DFT results

compound, symmetry, case, functional, remark, result, measured
HfZr3Ti3Sn, #156, -, r²SCAN, -, crystal density 7.213 g cm⁻³; average distance from each atom to its closest neighbor 2.977 angstrom; cell parameter a 6.197 angstrom; lattice parameter c 9.891 angstrom; average of the 12 shortest interatomic distances from the Sn site 3.078 angstrom, -
Mg2Cd5O7, #44, -, GGA-PBEsol, -, crystal density 5.759 g cm⁻³; average distance from each atom to its closest neighbor 2.067 angstrom; cell parameter a 3.449 angstrom; unit cell dimension b 24.45 angstrom; lattice parameter c 4.942 angstrom; average of the 4 shortest interatomic distances from the Cd site 2.195 angstrom, -
Fe2Te, #63, -, rVV10, -, crystal density 7.302 g cm⁻³; average distance from each atom to its closest neighbor 2.422 angstrom; cell parameter a 3.599 angstrom; unit cell dimension b 16.62 angstrom; lattice parameter c 3.639 angstrom; average of the 10 shortest interatomic distances from the Fe site 2.482 angstrom, -
IrHgTe4, #10, -, GGA-PBEsol, -, crystal density 9.450 g cm⁻³; average distance from each atom to its closest neighbor 2.686 angstrom; cell parameter a 5.184 angstrom; unit cell dimension b 4.073 angstrom; lattice parameter c 7.528 angstrom; cell angle beta (conventional cell) 92.96 degrees, -
Ta3SnSi, #65, -, GGA-PBEsol, -, crystal density 13.21 g cm⁻³; average distance from each atom to its closest neighbor 2.617 angstrom; cell parameter a 9.857 angstrom; unit cell dimension b 9.992 angstrom; lattice parameter c 3.522 angstrom; average Ta-site bond length (first coordination sphere) 2.920 angstrom, -
HfZrSn2O8, #89, -, r²SCAN, -, crystal density 7.857 g cm⁻³; average distance from each atom to its closest neighbor 2.033 angstrom; cell parameter a 5.163 angstrom; lattice parameter c 5.035 angstrom; average of the 4 shortest interatomic distances from the Sn site 1.997 angstrom, -
MgSnS3, #15, -, r²SCAN, -, crystal density 3.465 g cm⁻³; average distance from each atom to its closest neighbor 2.415 angstrom; cell parameter a 12.38 angstrom; unit cell dimension b 11.41 angstrom; lattice parameter c 6.624 angstrom; cell angle beta (conventional cell) 101.5 degrees, -
Pd3Ni5, P4/mmm, -, GGA-PBEsol, -, crystal density 10.54 g cm⁻³; average distance from each atom to its closest neighbor 2.505 angstrom; cell parameter a 2.628 angstrom; lattice parameter c 13.98 angstrom; average of the 12 shortest interatomic distances from the Pd site 2.608 angstrom, -
LaCu2Si, #63, -, r²SCAN, -, crystal density 6.631 g cm⁻³; average distance from each atom to its closest neighbor 2.572 angstrom; cell parameter a 3.988 angstrom; unit cell dimension b 11.13 angstrom; lattice parameter c 6.636 angstrom; average of the 17 shortest interatomic distances from the La site 3.359 angstrom, -
Cu2AlBSe4, #40, -, r²SCAN, -, crystal density 5.162 g cm⁻³; average distance from each atom to its closest neighbor 2.192 angstrom; cell parameter a 7.677 angstrom; unit cell dimension b 7.689 angstrom; lattice parameter c 10.48 angstrom; average of the 4 shortest interatomic distances from the Al site 2.420 angstrom, -
barium nitride (Ba3N2), #164, -, r²SCAN, -, crystal density 4.772 g cm⁻³; average distance from each atom to its closest neighbor 2.681 angstrom; cell parameter a 3.989 angstrom; lattice parameter c 11.11 angstrom; average Ba-site bond length (first coordination sphere) 2.785 angstrom, Ba3N2 (phase not stated): density = 4.78 g/cm³ (298 K)
Hf3Nb2Pt, #65, -, r²SCAN, -, crystal density 13.33 g cm⁻³; average distance from each atom to its closest neighbor 2.883 angstrom; cell parameter a 4.664 angstrom; unit cell dimension b 14.17 angstrom; lattice parameter c 3.454 angstrom; average Hf-site bond length (first coordination sphere) 3.071 angstrom, -
RuBi4Br2, I4/m, +2% biaxial strain in the (110) plane, r²SCAN+D3(BJ), "doubtful: the cells may differ in a second way, such as a distortion that only some of them made, so their differences needn't come from the stated change", crystal density 8.139 g cm⁻³; out-of-plane strain ε⊥ for the (110) orientation -1.848 %, -
Ge4RuCo4Ni, #123, -, GGA-PBEsol, -, crystal density 9.621 g cm⁻³; average distance from each atom to its closest neighbor 2.456 angstrom; cell parameter a 2.947 angstrom; lattice parameter c 13.63 angstrom; average of the 14 shortest interatomic distances from the Ge site 2.671 angstrom, -
Na3BrI2, #44, -, GGA-PBEsol, -, crystal density 2.734 g cm⁻³; average distance from each atom to its closest neighbor 2.908 angstrom; cell parameter a 4.871 angstrom; unit cell dimension b 14.69 angstrom; lattice parameter c 6.834 angstrom; average of the 4 shortest interatomic distances from the Na site 2.984 angstrom, -
Zr3Fe8Zn, #160, spins antiparallel between neighbouring (11-20) planes, GGA-PBEsol, -, crystal density 8.424 g cm⁻³; average distance from each atom to its closest neighbor 2.496 angstrom, -
Mg3WN4, #121, -, GGA-PBEsol, -, crystal density 5.030 g cm⁻³; average distance from each atom to its closest neighbor 1.955 angstrom; cell parameter a 4.719 angstrom; lattice parameter c 9.274 angstrom; average of the 4 shortest interatomic distances from the Mg site 2.089 angstrom, -
PtCoGeSi, #99, -, r²SCAN, -, crystal density 10.84 g cm⁻³; average distance from each atom to its closest neighbor 2.360 angstrom; cell parameter a 3.314 angstrom; lattice parameter c 4.947 angstrom; average of the 10 shortest interatomic distances from the Co site 2.630 angstrom, -
W5V2, #139, -, r²SCAN, -, crystal density 15.92 g cm⁻³; average distance from each atom to its closest neighbor 2.694 angstrom; cell parameter a 3.127 angstrom; lattice parameter c 21.78 angstrom; average W-site bond length (first coordination sphere) 2.810 angstrom, -
Co7Sn, #225, -, r²SCAN, -, crystal density 9.126 g cm⁻³; average distance from each atom to its closest neighbor 2.576 angstrom; cell parameter a 7.285 angstrom; average of the 12 shortest interatomic distances from the Co site 2.576 angstrom, -
Zr2CoPtSi2, #12, -, r²SCAN, -, crystal density 8.777 g cm⁻³; average distance from each atom to its closest neighbor 2.486 angstrom; cell parameter a 9.670 angstrom; unit cell dimension b 3.694 angstrom; lattice parameter c 5.220 angstrom; cell angle beta (conventional cell) 91.12 degrees, -
LiSc4Ir2, #166, -, r²SCAN, -, crystal density 7.106 g cm⁻³; average distance from each atom to its closest neighbor 2.746 angstrom; cell parameter a 4.580 angstrom; lattice parameter c 22.04 angstrom; average of the 14 shortest interatomic distances from the Li site 2.989 angstrom, -
FeRuIr4, P2/m, -, GGA-PBEsol, -, crystal density 19.00 g cm⁻³; average distance from each atom to its closest neighbor 2.617 angstrom; cell parameter a 4.620 angstrom; unit cell dimension b 2.681 angstrom; lattice parameter c 6.529 angstrom; cell angle beta (conventional cell) 90.34 degrees, -
iron disilicide (FeSi2), #139, -, r²SCAN, -, crystal density 5.181 g cm⁻³; average distance from each atom to its closest neighbor 2.406 angstrom; cell parameter a 3.149 angstrom; lattice parameter c 7.242 angstrom; minimum Fe–neighbor distance d_min 2.422 angstrom, "FeSi2 (β, Cmce): density = 4.93 g/cm³ (300 K)"